{"compound": "BaFe2PbO6", "space_group": "P4/mmm, no. 123", "system": "-2.4% isotropic strain within the (001) plane", "method": "MACE-MPA-0 (machine-learned potential)", "strain energy [meV/atom]": 9.486, "mean in-plane normal stress in the tension-positive convention [GPa]": -5.155}
{"compound": "Al4P3As", "space_group": "P-4m2, no. 115", "method": "PET-OMat-S+D3(BJ) (machine-learned potential)", "elastic modulus C44 [GPa]": 58.12, "ν_VRH": 0.276, "empirically estimated Vickers hardness [GPa]": 6.693, "polycrystalline P-wave velocity [km/s]": 7.219, "isotropic aggregate V_S [km/s]": 4.018, "θ_D from elastic constants [K]": 484.0}
{"compound": "HfW2N3", "space_group": "P-3m1, no. 164", "system": "P = 4 GPa", "method": "PBE", "electronic density of states near the Fermi level (within about 0.2 eV) [states/eV per atom]": 0.409}
{"compound": "ScInO3", "space_group": "R32, no. 155", "method": "SevenNet-l3i5 (machine-learned potential)", "lowest optical phonon frequency at Γ (imaginary shown as negative) [cm⁻¹]": 148.6}